| formula | symmetry | case | method | remark | result |
|---|---|---|---|---|---|
| amorphous In-Ga-Zn oxide (In:Ga:Zn = 3:1:2) | - | O atom (bonded to 2 In, 1 Ga and 1 Zn at 2.02 to 2.24 Å), defect-free, quenched sample 2 | r2SCAN | such values missed their lab check; a learned potential made the glass | quadrupole coupling C_Q of ¹⁷O 1.93 MHz; field-gradient asymmetry η 0.74 |
| surface reaction TaH(ads) → Ta(ads) + H(ads) on Si-terminated TaSi$_2$(10$\bar{1}$2) | - | - | harmonic transition-state theory on rev-vdW-DF2 | this method missed its lab check on barriers; the surface itself rearranges | log10 of the forward rate constant in s⁻¹ (200 °C) 7.7; log10 of the forward rate constant in s⁻¹ (300 °C) 8.7; log10 of the forward rate constant in s⁻¹ (400 °C) 9.3 |
| borosilicate glass with a 4:15 molar ratio of boron to silicon (model composition Si$_{30}$B$_8$O$_{72}$) | - | reaction Si-O + HF → Si-F + H-O of one molecule with one Si-O bond, for cleavage of one 1.62 Å bond selected for a low transition-state energy, where the attacked Si has 4 O neighbors and the departing O has 2 Si neighbors, with an Si–O–Si angle of 130° | r²SCAN+rVV10 | barely checked against measurements; the glass is a bond-switching model; probably about 0.2 eV too low, to judge by coupled cluster on molecules; the attacked bond doesn't fully break | transition-state energy (relative to the free gas and the empty glass) 0.57 eV; activation barrier (from the molecule's lowest state beside the bond) 1.08 eV |
| gas-phase reaction Ta2(CH3O)10 → 2 Ta(CH3O)5 | - | - | r²SCAN+rVV10//PBE0-D3(BJ) | not checked against measurements | dissociation enthalpy at 298 K 157.1 kJ/mol |
| Si(100)-(2×1):H surface (initially one H per dimer atom) with HCl added at a coverage of 1.7 nm⁻² | - | recoil ejection of SiH2 from the surface, one run with SiH$_2$ recoiling as a unit at an initial 6.457 eV along the outward normal, bound to the surface by 2 Si–Si bonds, its Si starting 1.82 Å below the uppermost atom, 1.18 nm² supercell at 0 K | r²SCAN molecular dynamics | - | largest displacement in the slab (as the SiH2 comes clear) 0.75 Å |
| dipolar dissociation (DD) channel e⁻ + CCl$_2$Br → Cl⁻ + [CClBr]⁺ + e⁻ (gas phase) | - | - | r²SCAN-D4//ωB97X-D3(BJ) | not checked against measurements | thermochemical threshold energy at 0 K 8.25 eV |
| 4H-SiC | P63mc | Mg on Si's site next to interstitial H, 4H polytype, charge +1, spin 1, on the quasi-cubic site of Si, about Cs symmetry, nucleus: C with 3 Si at 1.85 to 1.86 Å and 1 Mg at 2.16 Å, 3.39 Å from the atom with the most spin | r²SCAN on HSE06 geometries | in a test radical the isotropic part was over 25% off the all-electron value | isotropic ¹³C hyperfine coupling a 25.0 MHz; axial ¹³C hyperfine coupling b (A∥ = a + 2b) 14.9 MHz |
| the reaction CCC* → C2* + C* on Al/Sc-terminated Al3Sc(111) | - | - | harmonic transition-state theory on rev-vdW-DF2 | this method missed its lab check on barriers; an adsorbed atom has sunk below the surface; the surface itself rearranges | log10 of the backward rate constant in s⁻¹ (300 °C, per site at unit coverages) -0.4 |
| elementary step H$_2$* → 2 H* on CoSi(100) with mixed Co/Si termination | - | - | rev-vdW-DF2 | - | H-H distance in the transition state (breaking bond) 1.97 Å; magnitude of the transition state's imaginary frequency (rigid slab) 355 cm-1; net Bader charge on the adsorbate in the transition state -0.35 e; zero-point correction to the forward barrier -0.11 eV |
| V_O + 2 H near the a-Al$_2$O$_3$/a-InGaZnO$_4$ interface | - | 1.2 Å deep in a-Al$_2$O$_3$, measured from interface 1 | r2SCAN | one site in one model; includes a wider rearrangement of the stack; a lower structure may be missing; the passivant doesn't stay bonded at the defect; an unsure charge correction; not checked against measurements | binding energy (positive if bound) relative to 2 free H atoms (Fermi level at the VBM of amorphous InGaZnO4) 8.05 eV; binding energy (positive if bound) relative to 2 free H atoms (Fermi level at mid-gap of amorphous InGaZnO4) 6.54 eV; binding energy (positive if bound) relative to 2 free H atoms (Fermi level at the CBM of amorphous InGaZnO4) 5.03 eV |
| pristine molybdenum (110) substrate | - | surface Mo atom (bonded to 10 Mo, and to O of the adsorbate; 0.1 Å above the adsorbate-free surface's top heavy atom) beside intact adsorbed SiMe3(OMe), adsorbed at an areal density of 0.89/nm² | r²SCAN ΔSCF on r²SCAN+rVV10 geometries | its lab check passed, but had no case like this | core-level Mo 3d5/2 binding energy (from the Fermi level, calibrated to one measured line) 227.87 eV; core-level Mo 3d5/2 binding-energy shift (relative to the substrate's own line) -0.03 eV; initial-state part of the Mo 3d5/2 shift (relative to the substrate's own line) 0.13 eV; final-state (screening) part of the Mo 3d5/2 shift (relative to the substrate's own line) -0.16 eV |
| TiN(100) (clean surface) | - | reaction [C2H3O2]* + WCl5 → Cl* + [C2H3O2]WCl4* at a full inhibitor layer of acetic acid (bound by AcOH → C2H3O2* + ½ H2; 5.6 per nm²), cell footprint 1.78 nm², gas pressure set to 10 Pa | transition-state theory on rev-vdW-DF2//r²SCAN+rVV10 | not checked against measurements; an unconfirmed saddle; each molecule is taken to wait as the bound ion; the adsorbed precursor is ionized, so this holds only at about one per cell; with estimated vibrations | Arrhenius activation energy of the reaction from the adsorbed state (400 °C) 0.96 eV; log10 of the rate constant of the reaction from the adsorbed state in s⁻¹ (400 °C) 3.5; log10 of the forward rate per site in s⁻¹, ignoring the reverse reaction (400 °C) -2.4 |
| hydroxyl-terminated alpha-Al$_2$O$_3$(0001) with 5.1 terminal and 5.1 bridging OH groups per square nanometer | - | surface O atom (bonded to H and 3 Al; 2.2 Å below the surface's top heavy atom; one of 7 alike) | PBEsol ΔSCF on r²SCAN+rVV10 geometries | - | core-level O 1s binding energy (from the vacuum level, calibrated to one measured line) 538.93 eV; core-level O 1s binding-energy shift (relative to the substrate's own line) 2.42 eV |
| otherwise Cl-passivated Si(001)-2×1 surface | - | reaction GeCl2(g) → GeCl2* (addition to dangling bonds; the Ge atom bridges the two sites) at the two atoms of one dimer (bare Ge and bare Ge), in-plane supercell area 2.36 nm² | HSE06-D3(BJ)//r²SCAN+rVV10 | not checked against measurements | reaction energy (from the separated reactants to the product) -1.32 eV |
| Ir(111) surface with a 1/4 ML (2×2) oxygen overlayer in fcc hollow sites | - | Si atom (in CH3Cl2Si; bonded to C and 2 Cl, and to O of the surface) of reacted SiMeCl3 (split into CH3Cl2Si (on Ir and O) and Cl (on Ir)), adsorbed at an areal density of 0.98/nm² | RPBE ΔSCF on r²SCAN+rVV10 geometries | its lab check passed, but had no case like this; other products may be lower | core-level Si 2p3/2 binding energy (from the Fermi level, calibrated to one measured line) 101.34 eV |
| fcc Ir(111) / one sheet of 2H-TaS2 / fcc Ir(111) junction | - | listed from the bottom up, matched at 13:9:13 surface cells, strained by up to 1%, each crystal's close-packed rows turned from the last one's by 14° then 14°, the two leads twinned, taking the sheet's zigzag rows | r²SCAN + Landauer transport | this method missed its lab check on sharp joins of pure metals; an idealized interface | specific resistance 3.33 fΩ m²; mean electron reflection probability 86.2 %; Landauer conductance per area 0.2585 ×10¹⁵ S/m² |